Calculated properties

LuIrSi₃ in I4mm by HSE12s => average DOS within approximately ±0.2 eV of the Fermi level 0.198 states/eV per atom
MgYNO in Pmc2₁ by r2SCAN+D3(BJ)-ATM (remark: without LO-TO splitting) => ω_max(Γ) 543 cm⁻¹
Ti₄VIr₃ in I4/mmm by PET-OMat-S (machine-learned potential) => second-order elastic constant C44 80.11 GPa, ν (Hill average) 0.322, polycrystalline longitudinal sound velocity 5.193 km s⁻¹, transverse acoustic velocity v_T in polycrystalline form 2.663 km s⁻¹, θ_D from the mean sound velocity 361.0 K
LaSc2Ga3 in P4/mmm, +0.8% biaxial strain in the (001) plane by HISS => average DOS within approximately ±0.2 eV of the Fermi level 0.366 states/eV per atom, total energy per atom referenced to zero strain 1.032 meV per atom, average in-plane normal stress (+ tensile, − compressive) 0.900 GPa
GaAl₃As₂PSb in Pm, -0.5% biaxial strain in the (001) plane by PBEsol => V/N 23.5 Å3/atom
B₃N₂P in I4̄m2, at 5 GPa by r2SCAN => unit-cell edge length a 2.768 Å, lattice constant c 11.80 Å, density ρ 3.358 g cm⁻³, mean nearest-neighbor separation 1.666 Å, d_min(N–first shell) 1.626 Å, maximum distance from N to its first-shell neighbors 1.631 Å
baddeleyite-type NbNO, +1.5% biaxial strain in the (010) plane, other dimensions held by r2SCAN+D3(BJ) => total energy per atom referenced to zero strain 8.525 meV per atom, average in-plane normal stress (+ tensile, − compressive) 8.249 GPa
CrPd₂Ni₃P₃ in Amm2 by HSE06 => ΔH_f -0.58 eV per atom
HfSn₂GeO₈ in P2/m by PBEsol => V/N 11.5 Å3/atom
beryllium peroxide in Pa3̄, +1% biaxial strain in the (001) plane by r2SCAN => total energy per atom referenced to zero strain 1.442 meV per atom, average in-plane normal stress (+ tensile, − compressive) 3.460 GPa
BaCaHg₂Al₂ in P3̄m1 by SevenNet-l3i5 (machine-learned potential) => ΔH_f -0.37 eV per atom
YHBrI in P63mc, at 2 GPa by r2SCAN+D3(BJ) => lowest q = 0 optical phonon frequency ν_opt (minus sign if imaginary) 25.07 cm⁻¹
Cr₄Mg in P1̄ by MGGAC => average DOS within approximately ±0.4 eV of the Fermi level 0.842 states/eV per atom
BiTeS in C2/m, +3.6% uniaxial strain along [010] by rev-vdW-DF2 => V/N 31.1 Å3/atom
LaAuOS in P4/nmm by PBEsol (remark: without LO-TO splitting) => ω_max(Γ) 441 cm⁻¹
MgGa₂ in P6/mmm by PBEsol+SOC => average DOS within approximately ±0.2 eV of the Fermi level 0.305 states/eV per atom, Fermi-surface average of v_F 13.04 10⁵ m/s